Computed values

ZrO2 in the polar orthorhombic Pca2_1 phase ((001)-oriented film under -3% epitaxial (biaxial) strain, coherent switching in which polar and spacer layers interchange) was studied in HSE06 on r2SCAN+rVV10 geometries (remark: not checked against measurements), where its ferroelectric switching energy barrier equals 43.8 meV per formula unit. Within HSE06 on r2SCAN+rVV10 geometries, cerium-doped Pca2_1 ZrO2 (6.25% of cation sites) with the dopants filling neighbouring cation planes perpendicular to the polar c axis successively (no applied stress, Zr30Ce2O64 supercell, polarity inversion in 32 f.u. via the lowest-energy unconstrained route found) (remark: not checked against measurements; its saddle is one of uniform reversal) is found to have a ferroelectric switching energy barrier of 27.7 meV per formula unit. Within r2SCAN+rVV10, polar orthorhombic (Pca21) HfO2 with Si on 6.25% of the cation sites ((111) film at +1% biaxial strain, one quasi-random Hf30Si2O64 cell, lowest unconstrained path found for polarization reversal in 32 formula units) (remark: not checked against measurements; the path passes a structure below both polar states; the saddle is unconfirmed) is found to have a ferroelectric switching energy barrier of 9.9 meV per formula unit. Within HSE06 on r2SCAN+rVV10 geometries, polar orthorhombic (Pca21) ZrO2 with Ge on 6.25% of the cation sites ((111) layer under equibiaxial strain of -1%, one Zr30Ge2O64 special quasi-random cell, domain-wall-free switching through Pbcm with oxygen displaced across the cation layers) (remark: not checked against measurements) is found to have a ferroelectric switching energy barrier of 174.2 meV per formula unit. polar orthorhombic (Pca21) ZrO2 with Ba on 3.12% of the cation sites and compensating vacancies on 1.56% of the O sites ((111) film at +2% biaxial strain, one quasi-random Zr31BaO63 cell, lowest unconstrained path found for polarization reversal in 32 formula units) was studied in HSE06 on r2SCAN+rVV10 geometries (remark: not checked against measurements), where its ferroelectric switching energy barrier equals 35.5 meV per formula unit. wurtzite Al0.75Sc0.25N with B on 8.33% of the cation sites (stress-free, one quasi-random Al32Sc12B4N48 cell, uniform polarization reversal through the layered hexagonal structure) was studied in r2SCAN+rVV10 (remark: not checked against measurements), where its ferroelectric switching energy barrier equals 165.3 meV per formula unit and its ΔE between final and initial polarization states, E_final − E_initial, with dopants kept on their original sites equals 10.3 meV per formula unit. Within r2SCAN+rVV10, wurtzite ZnO ((0001) film at 0% biaxial strain, uniform polarization reversal through the layered hexagonal structure) (remark: not checked against measurements) is found to have a ferroelectric switching energy barrier of 251.5 meV per formula unit. Within LDA, polar orthorhombic (Pca21) Hf0.5Zr0.5O2 with La on 6.25% of the cation sites and compensating vacancies on 1.56% of the O sites ((001) film biaxially strained by +1%, one Hf15Zr15La2O63 SQS, P reversal in 32 f.u., lowest path found, path unconstrained) (remark: not checked against measurements) is found to have a ferroelectric switching energy barrier of 26.5 meV per formula unit. polar orthorhombic (Pca21) Hf0.5Zr0.5O2 with Gd on 12.5% of the cation sites and Nb on 12.5% of the cation sites (stress-free, one quasi-random Hf12Zr12Gd4Nb4O64 cell, uniform polarization reversal with oxygen crossing the cation planes, through Pbcm) was studied in PBEsol (remark: not checked against measurements), where its ferroelectric switching energy barrier equals 122.1 meV per formula unit, its ΔE between final and initial polarization states, E_final − E_initial, with dopants kept on their original sites equals 0.8 meV per formula unit and its spontaneous polarization P_s (half the switched charge along c) equals 66.7 μC/cm2. Within PBEsol, wurtzite-structure GaN with an overall cation-site Sc fraction of 25% and the dopants placed only in every other basal plane (no applied stress, Ga36Sc12N48 supercell, polarization reversed uniformly by way of the layered hexagonal phase) (remark: not checked against measurements) is found to have a ferroelectric switching energy barrier of 265.3 meV per formula unit and a ΔE between final and initial polarization states, E_final − E_initial, with dopants kept on their original sites of 0.1 meV per formula unit. Within PBEsol, Mo-substituted orthorhombic Pca2_1 HfO2 (Mo on 6.25% of cation sites) compensated by vacancies on 3.12% of cation sites (at zero stress, one Hf29Mo2O64 SQS realization, spatially uniform switching, roles of polar and spacer layers exchanged) (remark: not checked against measurements; another path to the same state is lower) is found to have a ferroelectric switching energy barrier of 76.0 meV per formula unit. Al–Si co-doped polar o-phase HfO2 (Pca2_1) with Al on 6.25% and Si on 3.12% of cation sites, compensated by vacancies on 1.56% of O sites (no applied stress, one quasirandom Hf29Al2SiO63 supercell, single-domain homogeneous reversal, Pbcm-mediated, O crossing from one side of the cation planes to the other) was studied in PBEsol (remark: not checked against measurements), where its ferroelectric switching energy barrier equals 185.5 meV per formula unit, its ΔE between final and initial polarization states, E_final − E_initial, with dopants kept on their original sites equals 20.5 meV per formula unit and its spontaneous polarization P_s (half the switched charge along c) equals 79.7 μC/cm2. Within PBEsol, polar orthorhombic (Pca21) HfO2 with Ca on 3.12% of the cation sites and compensating vacancies on 1.56% of the O sites (film orientation (001), biaxial strain 0%, one Hf31CaO63 SQS, switching path: uniform, polar ↔ spacer layer swap) (remark: not checked against measurements) is found to have a ferroelectric switching energy barrier of 47.0 meV per formula unit, a ΔE between final and initial polarization states, E_final − E_initial, with dopants kept on their original sites of 18.1 meV per formula unit and a spontaneous polarization P_s (half the switched charge along c) of 50.4 μC/cm2. wurtzite Al0.83Sc0.17N with Gd on 4.17% of the cation sites (stress-free, one quasi-random Al38Sc8Gd2N48 cell, uniform polarization reversal through the layered hexagonal structure) was studied in PBEsol (remark: not checked against measurements), where its ferroelectric switching energy barrier equals 132.0 meV per formula unit and its ΔE between final and initial polarization states, E_final − E_initial, with dopants kept on their original sites equals 0.7 meV per formula unit. Within r2SCAN+rVV10, wurtzite-type GaN with magnesium substituted on 33.3% and tantalum on 16.7% of the cation sites (stress-free, single Ga24Mg16Ta8N48 special quasirandom structure, collective polarization reversal through the hexagonal-BN-like intermediate) (remark: not checked against measurements) is found to have a ferroelectric switching energy barrier of 111.1 meV per formula unit, a ΔE between final and initial polarization states, E_final − E_initial, with dopants kept on their original sites of -7.6 meV per formula unit and a spontaneous polarization P_s (half the switched charge along c) of 117.9 μC/cm2. polar orthorhombic (Pca21) Hf0.5Zr0.5O2 with Ga on 6.25% of the cation sites and compensating vacancies on 1.56% of the O sites (film orientation (001), biaxial strain -3%, one Hf15Zr15Ga2O63 SQS, switching path: uniform, polar ↔ spacer layer swap) was studied in LDA (remark: not checked against measurements), where its ferroelectric switching energy barrier equals 49.9 meV per formula unit, its ΔE between final and initial polarization states, E_final − E_initial, with dopants kept on their original sites equals 34.1 meV per formula unit and its spontaneous polarization P_s (half the switched charge along c) equals 55.6 μC/cm2. polar orthorhombic (Pca21) HfO2 with In on 18.8% of the cation sites and compensating vacancies on 4.69% of the O sites (zero pressure, single Hf26In6O61 SQS realization, lowest switching path found with all atoms free to move independently, 32 f.u.) was studied in r2SCAN+rVV10 (remark: not checked against measurements), where its ferroelectric switching energy barrier equals 45.6 meV per formula unit. Within LDA, Gd-substituted wurtzite AlN (4.17% cation-site substitution) (stress-free, single Al46Gd2N48 special quasirandom structure, collective polarization reversal through the hexagonal-BN-like intermediate) (remark: not checked against measurements) is found to have a ferroelectric switching energy barrier of 197.4 meV per formula unit and a ΔE between final and initial polarization states, E_final − E_initial, with dopants kept on their original sites of 0.0 meV per formula unit. Within HSE06 on r2SCAN+rVV10 geometries, oxygen-deficient ferroelectric o-phase Hf0.25Zr0.75O2 (Pca2_1), uncompensated, O-site vacancy fraction 3.12% (zero stress, one Zr24Hf8O62 SQS supercell, coherent switching path through the t-phase) (remark: not checked against measurements) is found to have a ferroelectric switching energy barrier of 50.0 meV per formula unit. polar orthorhombic (Pca21) HfO2 with Pb on 6.25% of the cation sites and compensating vacancies on 3.12% of the O sites (zero stress, one Hf30Pb2O62 SQS supercell, coherent switching path through the t-phase) was studied in HSE06 on r2SCAN+rVV10 geometries (remark: not checked against measurements; the tetragonal structure is distorted), where its ferroelectric switching energy barrier equals 86.5 meV per formula unit. Within HSE06 on r2SCAN+rVV10 geometries, Y-substituted wurtzite Al0.75Sc0.25N (16.7% cation-site substitution) ((0001) film, -2% biaxial strain, Al28Sc12Y8N48 SQS cell, homogeneous polarization switching via the h-BN-like structure) (remark: not checked against measurements) is found to have a ferroelectric switching energy barrier of 355.3 meV per formula unit. wurtzite ZnO doped with In (4.17% of cation sites), charge-compensated by cation vacancies (2.08% of cation sites) (stress-free, single Zn45In2O48 special quasirandom structure, collective polarization reversal through the hexagonal-BN-like intermediate) was studied in LDA (remark: not checked against measurements), where its ferroelectric switching energy barrier equals 100.0 meV per formula unit, its ΔE between final and initial polarization states, E_final − E_initial, with dopants kept on their original sites equals -0.6 meV per formula unit and its spontaneous polarization P_s (half the switched charge along c) equals 85.0 μC/cm2. Within PBEsol, polar orthorhombic (Pca21) Hf0.5Zr0.5O2 with Sc on 6.25% of the cation sites and compensating vacancies on 1.56% of the O sites ((001) film biaxially strained by -3%, one Hf15Zr15Sc2O63 SQS, P reversal in 32 f.u., lowest path found, path unconstrained) (remark: not checked against measurements; the path passes a structure below both polar states) is found to have a ferroelectric switching energy barrier of 24.4 meV per formula unit. Within HSE06 on r2SCAN+rVV10 geometries, polar orthorhombic (Pca21) Hf0.5Zr0.5O2 with Ti on 3.12% of the cation sites (zero pressure, single Zr16Hf15TiO64 SQS realization, lowest switching path found with all atoms free to move independently, 32 f.u.) (remark: not checked against measurements; its saddle is one of uniform reversal) is found to have a ferroelectric switching energy barrier of 49.8 meV per formula unit. Within PBEsol, polar orthorhombic (Pca21) ZrO2 with Sr on 6.25% of the cation sites and compensating vacancies on 3.12% of the O sites, with the dopants filling adjacent cation planes in turn, normal to the polar phase's b axis (no applied stress, Zr30Sr2O62 supercell, polarity inversion in 32 f.u. via the lowest-energy unconstrained route found) (remark: not checked against measurements) is found to have a ferroelectric switching energy barrier of 47.9 meV per formula unit. Within LDA, polar orthorhombic (Pca21) ZrO2 with Ce on 9.38% of the cation sites (at zero stress, one Zr29Ce3O64 SQS realization, spatially uniform switching, roles of polar and spacer layers exchanged) (remark: not checked against measurements) is found to have a ferroelectric switching energy barrier of 19.8 meV per formula unit, a ΔE between final and initial polarization states, E_final − E_initial, with dopants kept on their original sites of 0.0 meV per formula unit and a spontaneous polarization P_s (half the switched charge along c) of 50.8 μC/cm2. Within r2SCAN, polar orthorhombic (Pca21) ZrO2 with Mg on 3.12% of the cation sites and compensating vacancies on 1.56% of the O sites ((001) film at +1% biaxial strain, one quasi-random Zr31MgO63 cell, uniform polarization reversal with the polar and spacer layers swapping roles) (remark: not checked against measurements; probably an upper bound; the band's highest image may be no saddle) is found to have a ferroelectric switching energy barrier of 31.0 meV per formula unit. polar orthorhombic (Pca21) ZrO2 with Sn on 12.5% of the cation sites (stress-free, one quasi-random Zr28Sn4O64 cell, lowest unconstrained path found for polarization reversal in 32 formula units) was studied in LDA (remark: not checked against measurements; the saddle is unconfirmed), where its ferroelectric switching energy barrier equals 26.9 meV per formula unit. polar orthorhombic (Pca21) ZrO2 with Ce on 6.25% of the cation sites (zero pressure, single Zr30Ce2O64 SQS realization, lowest switching path found with all atoms free to move independently, 32 f.u.) was studied in r2SCAN (remark: not checked against measurements), where its ferroelectric switching energy barrier equals 30.8 meV per formula unit. polar orthorhombic (Pca21) ZrO2 with Ce on 3.12% of the cation sites (stress-free, one quasi-random Zr31CeO64 cell, uniform polarization reversal with the polar and spacer layers swapping roles) was studied in LDA (remark: not checked against measurements), where its ferroelectric switching energy barrier equals 32.5 meV per formula unit, its ΔE between final and initial polarization states, E_final − E_initial, with dopants kept on their original sites equals -0.1 meV per formula unit and its spontaneous polarization P_s (half the switched charge along c) equals 54.9 μC/cm2. polar orthorhombic (Pca21) Hf0.5Zr0.5O2 with Ti on 6.25% of the cation sites (biaxially strained (-3%) (001) film, single Hf15Zr15Ti2O64 SQS, coherent polarization reversal through the tetragonal structure) was studied in PBEsol (remark: not checked against measurements), where its ferroelectric switching energy barrier equals 68.7 meV per formula unit, its ΔE between final and initial polarization states, E_final − E_initial, with dopants kept on their original sites equals 2.5 meV per formula unit and its spontaneous polarization P_s (half the switched charge along c) equals 65.4 μC/cm2. Within r2SCAN+rVV10, HfO2 in the polar orthorhombic Pca2_1 phase ((011) film at +2% in-plane biaxial strain, single-domain switching, cross-plane oxygen motion through Pbcm) (remark: not checked against measurements) is found to have a ferroelectric switching energy barrier of 164.4 meV per formula unit, a spontaneous polarization P_s (half the switched charge along c) of 71.4 μC/cm2 and a spontaneous polarization in the film thickness direction of 49.4 μC/cm2.